r²SCAN+rVV10 run on ThTcBr (R-3m, #166) finished: magnetic moment per atom = 0.00 μ_B/atom